Simulation summary

## monoclinic MgCoGe2O6 [#14]
HSE06 results
maximum absolute site-projected moment within Co spheres: 2.62 μ_B